r2SCAN predicts that Zr2LiAu [P4/mmm, tetragonal] (constrained to the Zr2PdAu lattice) has a calculated energy band gap of 0.00 eV.
DD-RSH-CAM predicts that TeAsCl [P63mc, hexagonal] (ε_[1-100] = +2.4%, uniaxial) has a calculated minimum direct energy gap of 1.713 eV.
PET-OMat-S (machine-learned potential) predicts that MgHfZn [I4mm] has a frequency of the lowest Γ-point optical mode (negative values denote imaginary frequencies) of 128.6 cm^-1.
HSE06 gives B4N2AsP [Pm, monoclinic] (under an applied pressure of 4.5 GPa) (remark: doubtful) a calculated energy band gap of 0.48 eV.
HSE06 predicts that ScHfO [P4/nmm, tetragonal] has a D(E) averaged from about 0.2 eV below to about 0.2 eV above E_F of 0.497 states/eV per atom, a polycrystalline shear modulus in the Voigt-Reuss-Hill approximation of 78.79 GPa, a VRH Young's modulus of 198.9 GPa, an elastic modulus C11 of 281.0 GPa, an elastic modulus C12 of 66.70 GPa and an elastic modulus C13 of 107.3 GPa.
rev-vdW-DF2 predicts that Zr2VW [R-3m, rhombohedral] (remark: doubtful: it includes the strain energy of another functional's geometry) has a formation enthalpy of 0.18 eV atom⁻¹.
r2SCAN+D3(BJ)-ATM gives Na2HfCl4Br2 [I4/m, tetragonal] a volume of 27.9 Å³/atom.
GFN1-xTB (tight binding) gives MoV3C4 [Pmm2, orthorhombic] a frequency of the lowest Γ-point optical mode (negative values denote imaginary frequencies) of 78.52 cm^-1.
PBEsol gives YAgTe2 [C2/m] (remark: doubtful: it relaxed to a cell whose proportions differ from the given one's by over 8%; without LO-TO splitting) an ω_max(Γ) of 179 cm^-1.
r2SCAN gives RuCoAl [Cmcm, orthorhombic] ((001) in-plane biaxial strain of -1.6%) a D(E) averaged from about 0.2 eV below to about 0.2 eV above E_F of 0.683 states/eV per atom, a near-E_F spin polarization of -45.97 %, a highest spin moment of any atom of 2.057 Bohr magnetons, an E_strain of 8.267 meV atom⁻¹ and a ⟨σ_∥⟩ (tension positive) of -6.372 GPa.
HSE06 gives Pt5AlGa [P4/mmm] (remark: without LO-TO splitting) an ω_max(Γ) of 249 cm^-1.
r2SCAN gives Co3PtNi2 [P3m1, trigonal] a volume of 11.7 Å³/atom.